Task: estimate the r2SCAN+rVV10 result for Al-doped orthorhombic Pbcn HfO2 with 6.25% of cation sites doped and charge-compensating O vacancies on 1.56% of O sites (on a (111) polar-phase template at +3% epitaxial strain, in its own energetically favored orientation, one Hf30Al2O63 quasirandom configuration) (remark: not checked against measurements).
Answer: energy difference with respect to the film in the monoclinic phase 49.9 meV per formula unit

Task: estimate the r2SCAN+rVV10 result for SiMe3Cl adsorbed on GaN(0001), with OH on three in four of the top Ga atoms and H2O on the rest (non-dissociative adsorption, θ = 0.95 nm⁻²) (remark: the slab has an unscreened polarization field; the surface is metastable, as it has a lower form; at best metastable, as a reacted form is lower in r2SCAN+rVV10).
Answer: surface distortion energy 0.03 eV, adsorbate preparation energy 0.01 eV, interaction term of the adsorption energy, with adsorbate and surface in their deformed geometries -0.49 eV and nonlocal correlation contribution to the adsorption energy (dispersion) -0.27 eV

Q: What does r2SCAN+rVV10 give for fluorinated α-Al2O3(0001), with 15.3 bridging F per nm², after adsorbing 5.8 HF per nm² (1.37 nm² cell) (remark: a rebuilt layer, which a real surface needn't reach)?
A: The mean Bader charge per added fluorine atom bonded to 1 H is -0.76 e and the mean length of the F-H bonds formed by added F with H coordination number 1 is 0.957 angstrom.

Q: What does hybrid DFT (HSE06) give for an adatom of H on free-standing monolayer 1T-ZrSe2 (remark: a carrier spreads over the cell; such sites, shapes and spins missed their lab check)?
A: The N_↑ − N_↓ (q = 0) is 1 μ_B, the H–Se bond length to the nearest neighbor (q = 0) is 1.46 angstrom, the height of the H atom above the outermost atomic plane (q = 0) is 1.34 angstrom and the QB(H) at q = 0 is -0.01 e.

Q: What does r2SCAN on HSE06 geometries give for C on Si's site next to interstitial O in α-quartz SiO2 in P3221 (charge +1, spin 1/2, about C1 symmetry, nucleus: C with 3 O at 1.27 to 1.28 Å, part of the defect, 3.01 Å from the atom with the most spin) (remark: in a test radical the isotropic part was over 25% off the all-electron value)?
A: The isotropic ¹³C hyperfine coupling constant is -0.36 MHz and the dipolar ¹³C hyperfine coupling constant T (A∥ = a_iso + 2T) is 0.57 MHz.

Q: What does PBEsol (partly with r2SCAN force constants) + T-matrix and Boltzmann transport give for In_Si in diamond cubic silicon (N_defect = 1e20 cm^-3, charge state -1, free-carrier scattering omitted) (remark: the same calculation in r2SCAN missed its lab check on dopants that give free carriers)?
A: The lattice thermal conductivity at 300 K with a boundary scattering length of 20 nm is 11.7 W m⁻¹ K⁻¹, the lattice thermal conductivity at 300 K with a boundary scattering length of 100 nm is 21.9 W m⁻¹ K⁻¹ and the lattice thermal conductivity at 300 K with a boundary scattering length of 1000 nm is 33.4 W m⁻¹ K⁻¹.

Task: estimate the ωB97X-D3(BJ) result for the reactant complex of the gas-phase protolysis MoH2Cp2 + HCl → MoH2CpCl + CpH (S = 0).
Answer: entropy minus the summed entropies of the isolated reactants, all at 1 bar and 298 K -126.8 J/(mol K) and q_Hirshfeld (first reactant fragment) 0.10 e

Q: What does r2SCAN+rVV10 give for the reaction Zr-O + NH3 → Zr-NH2 + H-O of one molecule with one Zr-O bond in a-ZrO2 (with the unreacted molecule adjacent to a single typical 2.02 Å bond, target Zr 7-fold coordinated by O, leaving O 3-fold by Zr at 107° and 145° to the bond) (remark: a learned potential made the glass; other bonds change too)?
A: The net charge on the attacked Zr by Bader partitioning is 2.66 e, the Bader charge on the leaving O atom is -1.30 e, the Bader charge of the nitrogen from the molecule is -1.48 e and the transferred-H Bader charge is 0.48 e.